According to HSE06, rhombohedral MgSn3S2Se2 (space group R-3m) has a calculated band gap of 0.0 eV.